Simulation summary

HSEsol gives CuGePS (R3m, no. 160) (with the lattice vectors of CuGePSe) (remark: doubtful) a computed smallest direct gap of 0.355 eV. rVV10 predicts that TiAs₂O₆F₂ (P-3, no. 147) (with the lattice vectors of TiP₂O₆F₂) has a computed smallest direct gap of 3.125 eV.